1. unsupported 6-cation-layer (001) slab cleaved from ferroelectric o-Hf0.5Zr0.5O2 (Pca21), polar axis c, Hf and Zr in alternate planes, 1×2 cell, with 2 × (OH⁻ added on the positive face and H⁺ added on the negative face), doped with 1 Si for Hf per 53 Å² cell, dopants in the outermost cation layer at the polarization's positive face: one-shot HSE06 on r2SCAN+rVV10 orbitals and geometries (remark: not checked against measurements) Si incorporation energy with uptake of α-cristobalite SiO2 and release of monoclinic HfO2 0.375 eV per Si